With CCSD(T)//ωB97X-D3(BJ), we obtain for the gas-phase dissociative electron attachment e⁻ + SbO2F → SbOF + O⁻ (remark: not checked against measurements) a thermochemical threshold E_th(0 K) of 0.79 eV.